First-principles data

crystal & symmetry & system & theory & Hf–neighbour distance averaged over the 10 closest atoms [Å] & Zr–neighbour distance averaged over the 10 closest atoms [Å] \\
\hline
HfZrGe4 & C2/m & 2 + 2 superlattice & r2SCAN & 2.880 & 2.889 \\